Computed values

Q: What does HISS give for a (111) slab of cubic Ca<sub>8</sub>Rh (Fm-3m) (6.4 Å thick film) (remark: doubtful: it includes the strain energy of another functional's geometry)?
A: The surface energy γ is 0.38 J m-2.